Simulation summary

With rev-vdW-DF2//r²SCAN+rVV10, we obtain for the reaction Bi(CH3)3(g) → Bi(CH3)2* + CH3* (dissociative adsorption; Bi(CH3)2 goes to the As atom and CH3 to the Ga atom) at two bonded surface atoms (bare Ga and bare As) on clean GaAs(110) (1.35 nm² cell) (remark: r2SCAN+rVV10 missed its lab check on barriers) an activation barrier (from the adsorbed state) of 1.17 eV, a transition-state energy (relative to the separated reactants) of 0.45 eV, a reverse barrier of 1.81 eV and an overall barrier (largest rise from any state to a later one) of 1.17 eV. Calculations on the reaction O-BCl2* + H2 → O-BHCl* + HCl (co-reactant's ligand exchange; following O-H* + BCl3 → O-BCl2* + HCl; the grafted B is bonded to one O of the surface) on OH-terminated α-cristobalite SiO₂(101) with 4.9 OH nm⁻² as single silanols (1.63 nm² cell) with HSE06-D3(BJ)//r²SCAN+rVV10 with a CCSD(T) cluster correction (remark: r2SCAN+rVV10 missed its lab check on barriers) yield an activation barrier (from the adsorbed state) of 1.84 eV, a transition-state energy (relative to the separated reactants) of 1.76 eV, a reverse barrier (from the adsorbed products) of 1.59 eV and an overall barrier (largest rise from any state to a later one, desorption included) of 1.84 eV. Calculations on the etch step (*Ge)(*Si)Si(OH)2 + H2O(g) + H2O(g) → (*Ge)Si(OH)3 + *SiH + H2O(g) (H2O breaking the Si-Si back bond, with a second H2O as the proton's relay; once the site has reacted with 1 H2O) on Si0.5Ge0.5(100)-(2×1), with one H on each dimer atom (at the Si that starts bonded to O at 1.64, O at 1.65, Si at 2.36 and Ge at 2.41 Å, whose 2.36 Å bond breaks, 1.22 nm² cell) with r²SCAN+rVV10 (remark: this method missed its lab check on barriers; a lower path may exist; one random arrangement of the alloy; other bonds change too; the relay never takes the proton) yield an activation barrier (from the adsorbed state) of 1.48 eV, a transition-state energy (relative to the separated reactants) of 0.42 eV, a reverse barrier (from the adsorbed products) of 2.73 eV and an overall barrier (largest rise from any state to a later one, desorption included) of 1.48 eV. Calculations on the etch step (*N)SiF3 + HF(g) + HF(g) → *NH + HF(g) + SiF4(g) (HF breaking the last Si-N back bond, with a second HF as the proton's relay; once the site has reacted with 2 HF) on amorphous Si3N4 with 4.3 NH2 and 4.3 NH per nm² (at a site where one Si atom starts bonded to F at 1.58, F at 1.58, F at 1.58, N at 1.67 Å, 1.16 nm² cell) with HSE06-D3(BJ)//r²SCAN+rVV10 (remark: r2SCAN+rVV10 missed its lab check on barriers; a higher saddle may lie on the way; its edge-sharing tetrahedra may be unusually reactive; one patch of a glass that a learned potential made; one site of one small amorphous model; the surface is metastable, as it has a lower form) yield an activation barrier (from the adsorbed state) of 1.52 eV, a transition-state energy (relative to the separated reactants) of -0.10 eV, a reverse barrier (from the adsorbed products) of 0.87 eV and an overall barrier (largest rise from any state to a later one, desorption included) of 1.61 eV. Calculations on the reaction OH* → O* + H* (decomposition of an adsorbed fragment; the group's H moves to a surface N atom that is three or more bonds from its site, and its O atom bonds to a surface In atom that is two bonds from its site) at two bonded surface atoms (In-OH and N-H) on otherwise clean (101̄0)-oriented InN surface (1.61 nm² cell) with HSE06-D3(BJ)//r²SCAN+rVV10 (remark: r2SCAN+rVV10 missed its lab check on barriers) yield an activation barrier of 1.12 eV and a reverse barrier of 0.70 eV. Calculations on the etch step F(g) → F (on its neighbour Si), with the surface's Si-Si parted (the first reaction of F• near the C-Si back bond of (*Si)2CF2; once the site has reacted with 1 F2; C in place of the reacting Si atom) on (2×1)-reconstructed Si(100) carrying one F on every dimer atom (1.18 nm² cell) with HSE06-D3(BJ)//r²SCAN+rVV10 (remark: this method missed its lab check on barriers; a barrierless path may exist; a lower path may exist; another bond may react more easily; its electronic state is in doubt; semilocal DFT tends to lower or remove radicals' barriers; the etchant has already bound at the start; the path was followed in a higher electronic state; the saddle may be that of another motion) yield an activation barrier (from the start of the path) of 0.79 eV and a transition-state energy (relative to the separated reactants) of -2.25 eV. Calculations on the reaction SiH2* → SiH* + H* (decomposition of an adsorbed fragment; the group's H moves to a surface Ge atom that is bonded to its site) bridging neighbouring atoms of two dimers in one row (Ge and Ge) on otherwise clean Ge(001)-2×1 with an in-plane strain of −3.0% (2.41 nm² cell) with r²SCAN+rVV10 (remark: this method missed its lab check on barriers; a state with two lone dangling bonds may have a lower, spin-polarized form) yield an activation barrier of 1.17 eV and a reverse barrier of 0.69 eV. With HSE06-D3(BJ)//r²SCAN+rVV10, we obtain for the reaction O-H* + O-Hf(NEtMe)3* → (O)2Hf(NEtMe)2* + HNEtMe (later ligand exchange; following O-H* + Hf(NEtMe)4 → O-Hf(NEtMe)3* + HNEtMe; the grafted Hf is bonded to one O and one OH of the surface) on amorphous Ta₂O₅ surface bearing 4.7 OH groups per nm² (1.27 nm² cell) (remark: r2SCAN+rVV10 missed its lab check on barriers; may be largely strain; one patch of a glass that a learned potential made) an activation barrier (from an intermediate) of 0.08 eV, a reverse barrier (from the adsorbed products) of 1.29 eV and an overall barrier (largest rise from any state to a later one, desorption included) of 0.92 eV. With r²SCAN+rVV10, we obtain for the etch step HCl(g) → Cl (on 1 In) + H (on 1 As) (HCl splitting its H-Cl bond, starting over In and As) on bare InAs(110) slab (1.57 nm² cell) (remark: not checked against measurements) an activation barrier (from the adsorbed state) of 0.01 eV, a transition-state energy (relative to the separated reactants) of -0.56 eV and a reverse barrier of 0.47 eV. Calculations on the reaction O-H* + ZrBr4 → O-ZrBr3* + HBr (first ligand exchange) on hydroxylated α-Al₂O₃(0001) with 15.3 bridging OH per nm² (1.37 nm² cell) with RPBE//r²SCAN+rVV10 (remark: r2SCAN+rVV10 missed its lab check on barriers; a higher saddle may lie on the way; no saddle was found) yield an activation barrier (from the adsorbed state) of 0.53 eV. With ωB97M-V//r²SCAN+rVV10, we obtain for the reaction O-H* + SiH(NMe2)3 → O-SiH(NMe2)2* + HNMe2 (first ligand exchange) on monoclinic HfO₂(1̄11), hydroxylated with 2.3 nm⁻² terminal OH, 2.3 nm⁻² bridging OH and 2.3 nm⁻² H₂O (1.31 nm² cell) (remark: r2SCAN+rVV10 missed its lab check on barriers) an activation barrier (largest rise from a minimum to a saddle) of 0.63 eV, a transition-state energy (relative to the separated reactants) of -0.28 eV, a reverse barrier (largest rise from a minimum to a saddle) of 1.34 eV and an overall barrier (largest rise from any state to a later one, desorption included) of 0.63 eV. Calculations on the etch step *RuCl2 + *Cl → RuCl3(g) (the Ru is an adatom, and takes Cl from the terrace) on RuAl(110) with 4.0 Cl per nm² on its terrace (1.00 nm² cell) with r²SCAN+rVV10 (remark: not checked against measurements; its electronic state is in doubt; r2SCAN+rVV10's magnetism here may be an artefact) yield an activation barrier of 0.96 eV and a reverse barrier (from an intermediate) of 0.21 eV. With RPBE//r²SCAN+rVV10, we obtain for the reaction O-Ti(NMe2)3* + H2O → O-Ti(NMe2)2(OH)* + HNMe2 (co-reactant's ligand exchange; following O-H* + Ti(NMe2)4 → O-Ti(NMe2)3* + HNMe2; the grafted Ti is bonded to two O of the surface) on monoclinic ZrO₂(1̄11) bearing 4.5 bridging OH per nm² (hydroxylated) (1.33 nm² cell) (remark: r2SCAN+rVV10 missed its lab check on barriers; a higher saddle may lie on the way; a lower path may exist; the barrier may be largely the molecule's release from another site) an activation barrier (from the adsorbed state) of 1.34 eV, a transition-state energy (relative to the separated reactants) of 0.85 eV and a reverse barrier (from the adsorbed products) of 0.55 eV. With r²SCAN+rVV10, we obtain for the reaction AlMe3 → AlMe2* + Me* (dissociative adsorption) on clean Ti(0001) (1.19 nm² cell) (remark: this method missed its lab check on barriers; r2SCAN+rVV10's magnetism here may be an artefact) an activation barrier (from the adsorbed state) of 0.10 eV and a transition-state energy (relative to the separated reactants) of -2.28 eV. With HSE06-D3(BJ)//r²SCAN+rVV10, we obtain for the etch step (*NH)2(*O)SiF + HF(g) + H2O(g) → (*NH)(*O)SiF2 + *NH2 + H2O(g) (HF breaking the Si-N back bond, with H2O as the proton's relay) on amorphous Si₂N₂O with 1.7 × 10¹⁴ NH₂/cm², 3.4 × 10¹⁴ OH/cm² and 3.4 × 10¹⁴ NH/cm² (at the Si that starts bonded to F at 1.59, O at 1.64, N at 1.69 and N at 1.71 Å, whose 1.71 Å bond breaks, 1.18 nm² cell) (remark: r2SCAN+rVV10 missed its lab check on barriers; a higher saddle may lie on the way; a proton is already shared or passed in the adsorbed state; its edge-sharing tetrahedra may be unusually reactive; one patch of a glass that a learned potential made; one site of one small amorphous model; the surface is metastable, as it has a lower form) an activation barrier (from the adsorbed state) of 1.27 eV. Calculations on the etch step *YBr + HBr(g) → *YBr-Br + H (on 1 O) (HBr splitting its H-Br bond; once the site has reacted with 1 HBr) on bare bixbyite Y2O3(111) (1.94 nm² cell) with r²SCAN+rVV10 (remark: not checked against measurements; no saddle was found) yield an activation barrier (from the start of the path) of 0.00 eV.